Calculated properties

CoGaSn (F-43m), Si substituting for Ga, 1 in 8 / OFR2 / density of states within about 0.4 eV of the Fermi level 0.678 states/eV per atom
Ti4CoAg (P4/mmm, tetragonal), neutral V_Ag, 24-atom supercell / r2SCAN / density of states within about 0.4 eV of the Fermi level 0.676 states/eV per atom / spin polarisation near the Fermi level 7.88 % / net spin moment of the cell 2.423 μB / largest spin moment on one atom 1.194 μB
Ti3PtC2 (P63/mmc), neutral Ti vacancy (6-fold site), 48-atom cell / PBEsol / density of states within about 0.4 eV of the Fermi level 0.541 states/eV per atom
Mg2Au (Pnma, orthorhombic), neutral Au_Mg (site 1 of 2), 24-atom supercell / HSE06 / density of states within about 0.4 eV of the Fermi level 0.271 states/eV per atom
Mg2Ni3In3 (P6_3/mcm, hexagonal), neutral Mg_i, 32-atom supercell / HSE06 / density of states within about 0.4 eV of the Fermi level 0.215 states/eV per atom
Hf2ZrTaSe8 (Pm, monoclinic) / vdW-DF-cx / density of states within about 0.4 eV of the Fermi level 0.309 states/eV per atom
Zr2Ir (I4/mcm, tetragonal), neutral Ir_i, 24-atom supercell / r2SCAN / density of states within about 0.4 eV of the Fermi level 0.887 states/eV per atom
ordered PtSe1.6Te0.4 (P3m1, trigonal) / rev-vdW-DF2 / density of states within about 0.4 eV of the Fermi level 0.320 states/eV per atom
Pd6BBi2 (Fm-3m), Sn substituting for Bi, 1 in 8 / PBEsol / density of states within about 0.4 eV of the Fermi level 0.615 states/eV per atom
Ba2AgZn4Ge3 (P-4m2, tetragonal), neutral V_Ag, 40-atom supercell / HSE06 / density of states within about 0.4 eV of the Fermi level 0.232 states/eV per atom
Cu7Zn (Fm-3m, cubic), neutral V_Cu (next to 12 Cu), 32-atom supercell / r2SCAN / density of states within about 0.4 eV of the Fermi level 0.295 states/eV per atom
CaCoSi (P4/nmm, tetragonal), Mn_Co, 1 out of 8 / r2SCAN+rVV10 / density of states within about 0.4 eV of the Fermi level 0.597 states/eV per atom
La3Cu4P4O2 (I4/mmm, tetragonal) / r2SCAN+D3(BJ)-ATM (remark: doubtful) / density of states within about 0.4 eV of the Fermi level 0.236 states/eV per atom
HfTe4 (C2/c, monoclinic), Br_Te, 1 out of 24 / r2SCAN / density of states within about 0.4 eV of the Fermi level 0.223 states/eV per atom
ordered Hf0.5Ti0.5Ag5 (I4/mmm, tetragonal) / optB88-vdW / density of states within about 0.4 eV of the Fermi level 0.572 states/eV per atom
niobium(II) oxide (Pm-3m, cubic), Mg_Nb, 1 out of 12 / LDA / density of states within about 0.4 eV of the Fermi level 0.395 states/eV per atom